Rh2FeSb in I4/mmm
functional: DFT (PBEsol)
magnetization M: 0.8 Bohr magnetons per atom
measured: Rh2FeSb (phase not stated): saturation moment per atom 0.7 μB (77 K, in 7 kOe)